DFT results

Q: What does r²SCAN give for BiVS2 in P-1?
A: The D(E_F) with spin-orbit interaction is 0.27 per eV per atom.